B3LYP-D4/C-PCM gives the first intermediate of Si–O bond scission in Si(OH)₃-OSi(OH)₃ (SiO₂ cluster model) by HF in water (2 further explicit waters, etchant at 1 mol/L, associative path; at this point: adduct) a Si–O(leaving group) distance of 1.697 Å, a new-bond length d(Si–F) of 1.744 Å and an angle between the newly formed bond and the leaving-group bond of 175 deg.
B3LYP-D4/C-PCM gives the fourth intermediate in the aqueous cleavage of the Si-O bond of Si(OSiH3)F2-OSiH3 (a cluster model of SiO2) by acid hydrolysis with H3O⁺ (1 further explicit water, etchant at 1 mol/L, associative path; at this point: adduct) a Si–O(leaving group) distance of 1.629 Å.
ωB97X-D3(BJ) gives the transition structure for gas-phase ligand exchange, Si(OCH₃)₄ + SiH₃N(CH₃)₂ → Si(N(CH₃)₂)(OCH₃)₃ + SiH₃OCH₃ (singlet path, step 1 of 2) an interatomic distance R(Si-O) for the bond cleaved during the reaction of 1.76 Å, a MBO of the Si–O bond that breaks in the reaction of 0.79, an interatomic distance R(Si-N) for the bond cleaved during the reaction of 1.84 Å, a MBO of the Si–N bond that breaks in the reaction of 0.78, a r(Si–N) for the bond made in the reaction of 1.98 Å and a Si-N Mayer bond order (bond formed by the reaction) of 0.71.
B3LYP-D4/C-PCM gives the first intermediate in the aqueous cleavage of the Si-O bond of Si(CH2CH2CF3)(OH)2-OSiH3 (a cluster model of a low-k film or a silane's monolayer) by water (helped by H3PO4) (3 further explicit waters, etchant at 1 mol/L, associative path; at this point: adduct) a Si–O(leaving group) distance of 1.765 Å.
B3LYP-D4/C-PCM predicts that the intermediate species in Si–O bond rupture via F⁻ attack on Si(OH)₂F-OSi(OH)₃ (a molecular model of SiO₂) in aqueous medium (no further explicit waters, etchant at 1 mol/L, associative path; at this point: adduct) has a Si–O(leaving group) distance of 1.669 Å.
B3LYP-D4/C-PCM predicts that the third transition state in the aqueous cleavage of the Si-O bond of Si(OH)F₂-OSiH₃ (a cluster model of SiO₂) by water (1 further explicit water, in pure water, associative path; at this point: H transfer) has a Si–O(leaving group) distance of 1.743 Å and an imaginary frequency magnitude of 353 cm-1.
B3LYP-D4/C-PCM predicts that the first transition state in the aqueous cleavage of the Si-O bond of Si(OH)2F-OSiH3 (a cluster model of SiO2) by HF (4 further explicit waters, etchant at 1 mol/L, associative path; at this point: Si-F forms) has a Si–O(leaving group) distance of 1.630 Å, an imaginary frequency magnitude of 186 cm-1, a forming Si–F bond distance of 2.257 Å and a forming bond–leaving group bond angle of 82 deg.
B3LYP-D4/C-PCM gives the intermediate in the aqueous cleavage of the Si-O bond of Si(OH)2F-OH by OH⁻ (3 further explicit waters, etchant at 1 mol/L, associative path; at this point: adduct) a Si–O(leaving group) distance of 1.737 Å.